formula, space group, system, functional, remark, result
cubic Bi4 La3 Pt3, #220, r2SCAN-optimized geometry, r2SCAN, "without dispersion, so weakly bound layers or chains may lie too far apart", Sharvin conductance per unit area through the (001) plane 0.198 ×10¹⁵ S/m²; Sharvin conductance per unit area through the (110) plane 0.189 ×10¹⁵ S/m²; Sharvin conductance per unit area through the (111) plane 0.191 ×10¹⁵ S/m²
tetragonal tungsten disilicide, #139, "lithium diffusion via vacancies, on the Si sublattice, in a pair with one Si vacancy", PBEsol on r²SCAN geometries, the same calculation in r2SCAN missed its lab check; may not be converged with the cell's size, activation energy of diffusion at a fixed vacancy concentration 0.86 eV
the reaction NH3* → NH2* + H* on Mo(110) precovered with 4.5 N(CH3)2 per nm², -, 1.12 nm² cell, harmonic transition-state theory on rev-vdW-DF2, "this method missed its lab check on clean surfaces' barriers; the layer rearranges into a higher form than its reference, and a lower one may exist; the barrier may be too high, as the path starts above the reactants' lowest state", "lg(k_fwd/s⁻¹) at 200 °C 6.4; lg(k_fwd/s⁻¹) at 300 °C 7.4; lg(k_fwd/s⁻¹) at 400 °C 8.1; common logarithm of the rate constant of the back reaction in s⁻¹ per site, at 300 °C and unit coverages -1.8"
bare Ru(0001) surface relative to amorphous SiO2 with 4.1 OH nm⁻², -, "initial uptake of (2,4-dimethylpentadienyl)(ethylcyclopentadienyl)ruthenium after the inhibitor trimethoxy(propyl)silane (100 Pa; a layer with a one-molecule gap in each cell wherever it stays), precursor partial pressure 10 Pa", transition-state theory on rev-vdW-DF2//r²SCAN+rVV10 (no better than guessing on published processes), "this method missed its lab check on sticking probabilities; first steps on ideal surfaces, not a film's selectivity; one patch of a glass that a learned potential made; the slab has a lower form; this approach missed its lab check on selectivity; uptake on SiO2 is rough", log10 of the uptake selectivity for Ru(0001) over SiO2 (ratio of rates) at 250 °C 8.1; log10 of the uptake selectivity for Ru(0001) over SiO2 (ratio of rates) at 350 °C 6.6
amorphous SiO2 with an areal OH density of 4.1 groups/nm², -, "reaction O-H* + SiH3(NSi2H6) → O-SiH2(NSi2H6)* + H2 (first ligand exchange), cell cross-section 1.45 nm² parallel to the surface", ωB97M-V//r²SCAN+rVV10, r2SCAN+rVV10 missed its lab check on barriers; one patch of a glass that a learned potential made, "activation barrier relative to the adsorbed state 1.74 eV; transition state energy with respect to the isolated reactants 0.96 eV; reverse barrier from the adsorbed products 2.39 eV; E_a,overall incl. desorption (largest energy increase from any state to a later one) 1.74 eV"
substitutional Si on the Al site at the 180° domain wall lying in the (10-10) plane of wurtzite AlN, -, "IDB* zigzag wall, q = +1, 93 Å² of wall per defect, wall kept planar as it moves", r²SCAN on r²SCAN+rVV10 geometries, "not checked against measurements; uncorrected for its images' field, which can attract the wall", "ΔE‡ of the domain-wall step through the defect, easier direction 3.601 eV; activation energy for the domain wall to step through the defect (harder direction) 3.733 eV; maximum cumulative energy rise as the domain wall passes the defect, easier direction 3.640 eV; overall migration barrier of the domain wall past the defect in the harder direction 3.733 eV"
aqueous species PO3(OH)²⁻, -, "tetrahedral coordination, spin singlet", ωB97M-V/SMD//B3LYP-D4 with no outer waters, -, lowest P–oxo Wiberg bond index 1.00; WBI_max(P=O) 1.01; P–OH Wiberg bond index 0.62
gas-phase reaction IrCp(C2Me2)(CO) → IrCp(CO) + butyne, -, "C2Me2: 2-butyne, butyne: 2-butyne", a collision-limit estimate on CCSD(T)//PBE0-D3(BJ), not checked against measurements; a ground state's spin is unsure, log₁₀ of the upper-bound high-pressure-limit rate coefficient in s⁻¹ at 200 °C -7.4; log₁₀ of the upper-bound high-pressure-limit rate coefficient in s⁻¹ at 300 °C -2.7; log₁₀ of the upper-bound high-pressure-limit rate coefficient in s⁻¹ at 400 °C 0.6